Computed values

At the r2SCAN meta-GGA level, hexagonal Sc₂Mn₃Ru (P6₃/mmc, No. 194) shows a volumetric mass density of 6.05 g/cc, a cohesive energy Ec of 4.28 eV atom⁻¹ and a total DOS at the Fermi energy of 0.61 per eV per atom.